Computed values

WRu5Si4 in P4/mmm, No. 123, Pd on the Ru site (Pd_Ru) (8-fold site), Pd doping level: 10% by BEEF-vdW => D(E) averaged from about 0.4 eV below to about 0.4 eV above EF 0.378 states/eV per atom
TiMoSe3Te in P3m1, neutral Te-on-Ti antisite, 24-atom cell by DFT-r2SCAN => D(E) averaged from about 0.4 eV below to about 0.4 eV above EF 0.271 states/eV per atom
MgZnS2 in P-4m2, In substituting for Zn, 1 in 8 by r2SCAN+D3(BJ) => net μ_spin per cell 0.943 Bohr magnetons, maximum local spin moment 0.243 Bohr magnetons
HgZn2S3 in R3, No. 146 by HISS => calculated maximum gap around the Fermi energy 2.532 eV, calculated electronic gap between occupied and empty levels 2.532 eV
Li3ClI2 (100) in Imm2, No. 44, 4.3 Å thick film by DFT-PBEsol => IP 6.8 eV
Pt2Ni3Al5 (110) in P4/mmm, No. 123, 8.3 Å thick film by DFT-PBEsol => surface energy 1.5 J m-2
ZnGaAlSe3Te in P1, No. 1, neutral Al antisite on the Zn site (Al_Zn), calculated in a cell of 35 atoms by DFT-r2SCAN => calculated maximum gap around the Fermi energy 2.087 eV, calculated electronic gap between occupied and empty levels 0.000 eV
HfMo2N3 in P6322, No. 182 by PET-OMat-S (machine-learned potential) => compression modulus 296 GPa
SrCaAl2O5 in Cm, No. 8 by DFT-HSE06 (remark: doubtful: the cell and its end members may not have kept one structure) => ΔE_mix vs. Ima2 Ca2Al2O5 and Ima2 Sr2Al2O5 13.07 meV/atom
Hf2TiNi4Si4 in Immm, No. 71, neutral Si antisite on the Ni site (Si_Ni), calculated in a cell of 33 atoms by DFT-PBEsol => D(E) averaged from about 0.4 eV below to about 0.4 eV above EF 0.473 states/eV per atom
CdHg2SeTe2 in C2, No. 5, Al on the Cd site (Al_Cd), site fraction 1/4 by DFT-HSE06 (remark: doubtful: it includes the strain energy of another functional's geometry) => substitutional energy 0.9 eV
Ti3ZnN in Pm-3m, No. 221 by DFT-r2SCAN => D(E) averaged from about 0.4 eV below to about 0.4 eV above EF 0.679 states/eV per atom
EuCuOSe (100) in P4/nmm, No. 129, 3.9 Å thick film by BEEF-vdW => electron work function 5.4 eV
Nb2MoGe2 in P4/mbm, No. 127 by DFT-r2SCAN => ΔEf -0.3 eV atom⁻¹
Ga2AlInP3As in Cm, No. 8 by DFT-HSE06 => compression modulus 79 GPa
Li2SnI4 in P-1, No. 2, neutral I-site vacancy (V_I) (5-fold site), calculated in a cell of 35 atoms by DFT-HSE06 (remark: doubtful) => calculated maximum gap around the Fermi energy 0.861 eV